Computed values

* tetragonal AlNi4Si3Y2 in P-4m2: PBEsol+DMFT computed E_gap 0.00 eV
* monoclinic Ce2GeIr in P21/m: rVV10+SOC average DOS within approximately ±0.2 eV of the Fermi level 2.319 states/eV per atom, largest on-site spin moment 0.349 μB, maximum on-site orbital magnetic moment (absolute value) 0.163 μB
* trigonal IrLiSe2 in P-3m1, at 4 GPa: GGA-PBEsol (remark: doubtful) lattice parameter c 5.401 angstrom
* orthorhombic CoIrMo4TaW in Pmm2: GGA-PBEsol E_form -0.04 eV per atom
* tetragonal CaCdO2 in P4/nmm: GGA-PBEsol E_form -2.07 eV per atom
* orthorhombic C2Hf7N2Zr in Pmm2: r²SCAN ρ 12.16 g/cm3, average nearest-neighbour interatomic distance 2.245 angstrom, unit-cell parameter a 3.301 angstrom, lattice constant b 7.578 angstrom, lattice parameter c 7.606 angstrom, mean distance between the zirconium site and the 3 closest atoms 2.284 angstrom
* tetragonal Fe3RuTi4 in I4/mmm, biaxially strained by -2.25% in the (001) plane: BLYP average DOS within approximately ±0.4 eV of the Fermi level 0.509 states/eV per atom
* orthorhombic Cu2Pt3Ti in Cmmm: r²SCAN V/N 14.0 A^3/atom
* cubic Cu7V in Fm-3m: r²SCAN ρ 8.565 g/cm3, average nearest-neighbour interatomic distance 2.571 angstrom, unit-cell parameter a 7.271 angstrom, mean distance between the vanadium site and the 12 closest atoms 2.571 angstrom
* tetragonal Bi2Ca5O2 in P4/mmm, biaxially strained by +3.6% in the (001) plane: HSE06 V/N 25.6 A^3/atom
* Mg5PdIn2 in I4/mmm, +0.5% biaxial strain in the (001) plane: r²SCAN (remark: doubtful) average DOS within approximately ±0.2 eV of the Fermi level 0.308 states/eV per atom
* orthorhombic HfIrNi in Cmcm: WC computed E_gap 0.00 eV